Calculated properties

crystal, symmetry, case, method, remark, result
bcc Mo, Im-3m, migration of the Ge_{Mo}–V_{Mo} pair, r²SCAN, -, ΔE_m for 3D migration 1.61 eV; highest solute-jump saddle-point energy E_sp 0.40 eV; E_a for diffusion 4.25 eV; vacancy formation energy 3.07 eV; solute-vacancy binding energy (positive when binding is favorable) 0.44 eV
tetragonal SrTiO3, -, "lithium diffusing interstitially, charge state +1", RPA+ on HSE06's orbitals, this method missed its lab check, ΔE_m for three-dimensional migration 0.78 eV